Crystal  Case  Functional  Remark  Result
a free-standing (001) film of 6 cation layers cut from monoclinic (P21/c) ZrO2  2×1 cell, bare, doped with 1 La for Zr and 1 interstitial H per 54 Å² cell, dopants in the outermost cation layer  LDA on r2SCAN+rVV10 geometries  not checked against measurements  dopant solution energy (H$_2$O and hexagonal La$_2$O$_3$ consumed, monoclinic ZrO$_2$ formed) -2.173 eV per La; change in vacuum-level discontinuity on dopant incorporation (surface near the dopants minus remote surface) -0.99 eV
isolated slab with 6 metal-atom layers built from bulk ferroelectric Pca21 HfO$_2$ in the (111) orientation  polar axis c, with 1 × (OH⁻ added on the positive face and H⁺ added on the negative face), doped with 1 La for Hf and 1 interstitial H per 45 Å² cell, dopants in the outermost cation layer at the polarization's positive face  LDA on r2SCAN+rVV10 geometries  not checked against measurements; includes a lasting rearrangement of the host  dopant solution energy (H$_2$O and hexagonal La$_2$O$_3$ consumed, monoclinic HfO$_2$ formed) -2.553 eV per La